Simulation summary

compound, symmetry, case, theory, remark, result
A15 Nb3Te, -, -, PBEsol, -, electronic DOS in a window of about ±0.4 eV centered on the Fermi energy 0.507 states/eV per atom
intermetallic Y4CoIrPd, P2/m, -, r²SCAN, -, electronic DOS in a window of about ±0.4 eV centered on the Fermi energy 0.526 states/eV per atom; mixing enthalpy with respect to R-3m Y4Ir2Pd and R-3m Y4Co2Pd 2.900 meV per atom
β-CoGa, -, "Bi-for-Ga substitution (BiGa), 1 out of 16", r²SCAN, -, electronic DOS in a window of about ±0.4 eV centered on the Fermi energy 0.462 states/eV per atom; spin polarisation near the Fermi level 14.16 %; net μ_spin per cell 8.739 μB; maximum site-projected spin moment 0.804 μB
gadolinium palladium silicide (GdPd2Si2), Fmmm, -, PBEsol+SOC, -, electronic DOS in a window of about ±0.4 eV centered on the Fermi energy 0.609 states/eV per atom; maximum site-projected spin moment 6.759 μB; highest atom-resolved orbital moment mL in absolute value 0.050 μB
B1 Hf5 N4, I4/m, -, BLYP, -, electronic DOS in a window of about ±0.4 eV centered on the Fermi energy 0.252 states/eV per atom
Ti3CuAl2, P2/m, -, HSE06, -, electronic DOS in a window of about ±0.4 eV centered on the Fermi energy 0.678 states/eV per atom
intermetallic TaRuRhGa, I-4m2, "Zn-for-Ga substitution (ZnGa), 1 out of 8", HISS, -, electronic DOS in a window of about ±0.4 eV centered on the Fermi energy 0.214 states/eV per atom
BaPtBiO6, P312, "N substituting for O, 1 in 18", HSE12s, doubtful: the cell isn't fully relaxed, electronic DOS in a window of about ±0.4 eV centered on the Fermi energy 0.294 states/eV per atom